Simulation summary

HSE predicts that orthorhombic Cd1 Cu2 S2 Sn1 Te2 in Fmm2 has a computed Eg (direct) of 0.63 eV, a computed Eg (with SOC) of 0.56 eV, a density ρ of 5.46 g/cm3 and a decomposition energy (negative if stable) of 47 meV atom⁻¹.
r²SCAN+rVV10 gives VS3 in P21/m (remark: without scattering by spins) a κL along a at room temperature (BTE, r2SCAN) of 9.26 W/m-K, a phonon thermal conductivity along b at room temperature from r²SCAN Boltzmann transport calculations of 13.22 W/m-K, a phonon thermal conductivity along the c axis at room temperature from r2SCAN Boltzmann transport calculations of 1.36 W/m-K, an average lattice thermal conductivity κL at room temperature without isotope scattering (Boltzmann transport equation, r2SCAN) of 7.95 W/m-K and a phonon thermal conductivity κph in the direction where it is highest, from the Boltzmann equation with r2SCAN at room temperature of 13.22 W/m-K.